- Hf3Ti4N7 (Immm): r²SCAN volume 10 Å³ per atom
- SnMgTe2 (R-3m): GGA-PBE volume 30 Å³ per atom